First-principles data

- Si, complex formed by an interstitial O atom and substitutional Zn, net spin 1 μB at charge -1 and 0 μB at charge -2: DD-r2SCAN (remark: the pair isn't bound at some charges; such values missed their lab check) reorganisation energy λ for q = -1, starting at the q = -2 equilibrium geometry 0.31 eV, reorganisation energy λ for q = -2, starting at the q = -1 equilibrium geometry 0.30 eV
- α-Al$_{2}$O$_{3}$ [R$\bar{3}$c], Te dopant on an O site, net spin 1 μB at charge -1 and 0 μB at charge -2: DD-r2SCAN (remark: one charge is never the lowest (negative U); such values missed their lab check) reorganisation energy λ for q = -1, starting at the q = -2 equilibrium geometry 1.97 eV, HR factor, q = -1, starting at the q = -2 geometry 29, accepting-mode phonon energy ħΩ for charge state -1, along the -1/-2 configuration coordinate 62 meV, reorganisation energy λ for q = -2, starting at the q = -1 equilibrium geometry 1.77 eV, HR factor, q = -2, starting at the q = -1 geometry 25, accepting-mode phonon energy ħΩ for charge state -2, along the -1/-2 configuration coordinate 65 meV
- beta-Si$_{3}$N$_{4}$ [P6$_{3}$/m], complex formed by a Ge dopant on a Si site and a Ge dopant on a Si site, net spin 0 μB at charge 0 and 1 μB at charge -1: HISS (remark: one charge is never the lowest (negative U); the pair isn't bound at some charges; from an extrapolated curve; such values missed their lab check) reorganisation energy λ for q = -1, starting at the q = 0 equilibrium geometry 1.59 eV, HR factor, q = -1, starting at the q = 0 geometry 34
- Ga1 P1, Co dopant on a Ga site, net spin 2 μB at charge 0 and 3 μB at charge -1: DD-r2SCAN (remark: depends on the cell's size; such values missed their lab check) reorganisation energy λ for q = 0, starting at the q = -1 equilibrium geometry 0.05 eV, HR factor, q = 0, starting at the q = -1 geometry 2.0, accepting-mode phonon energy ħΩ for charge state 0, along the 0/-1 configuration coordinate 19 meV, reorganisation energy λ for q = -1, starting at the q = 0 equilibrium geometry 0.06 eV, HR factor, q = -1, starting at the q = 0 geometry 2.2, accepting-mode phonon energy ħΩ for charge state -1, along the 0/-1 configuration coordinate 22 meV
- O1 Zn1, P dopant on an O site, net spin 1 μB at charge +2 and 0 μB at charge +1: r2SCAN (remark: one charge is never the lowest (negative U); the spin is unsure; such values missed their lab check) reorganisation energy λ for q = +2, starting at the q = +1 equilibrium geometry 0.69 eV, HR factor, q = +2, starting at the q = +1 geometry 39, accepting-mode phonon energy ħΩ for charge state +2, along the +2/+1 configuration coordinate 13 meV, reorganisation energy λ for q = +1, starting at the q = +2 equilibrium geometry 0.73 eV, HR factor, q = +1, starting at the q = +2 geometry 40, accepting-mode phonon energy ħΩ for charge state +1, along the +2/+1 configuration coordinate 14 meV
- monoclinic HfO$_{2}$, complex formed by an O vacancy defect and a Sc dopant on a Hf site, on the O site with 3 Hf neighbours at a mean 2.08 Å, net spin 0 μB at charge +1 and 1 μB at charge 0, in a metastable form at charge 0: HISS (remark: such values missed their lab check) reorganisation energy λ for q = +1, starting at the q = 0 equilibrium geometry 1.38 eV, HR factor, q = +1, starting at the q = 0 geometry 41, accepting-mode phonon energy ħΩ for charge state +1, along the +1/0 configuration coordinate 29 meV, reorganisation energy λ for q = 0, starting at the q = +1 equilibrium geometry 1.35 eV, HR factor, q = 0, starting at the q = +1 geometry 39, accepting-mode phonon energy ħΩ for charge state 0, along the +1/0 configuration coordinate 30 meV
- rutile GeO2 [P42/mnm], vanadium (V, which isn't a vacancy) on Ge's site, net spin 1 μB at charge 0 and 2 μB at charge -1: r2SCAN (remark: such values missed their lab check) reorganisation energy λ for q = 0, starting at the q = -1 equilibrium geometry 0.79 eV, HR factor, q = 0, starting at the q = -1 geometry 9.7, accepting-mode phonon energy ħΩ for charge state 0, along the 0/-1 configuration coordinate 77 meV, reorganisation energy λ for q = -1, starting at the q = 0 equilibrium geometry 0.79 eV, HR factor, q = -1, starting at the q = 0 geometry 9.6, accepting-mode phonon energy ħΩ for charge state -1, along the 0/-1 configuration coordinate 76 meV
- α-quartz SiO$_{2}$, complex formed by an interstitial H atom and a Zr dopant on a Si site, net spin 1 μB at charge 0 and 0 μB at charge -1, in a metastable form at charge 0: HSE06 (remark: one charge is never the lowest (negative U); such values missed their lab check) reorganisation energy λ for q = 0, starting at the q = -1 equilibrium geometry 2.11 eV, reorganisation energy λ for q = -1, starting at the q = 0 equilibrium geometry 3.13 eV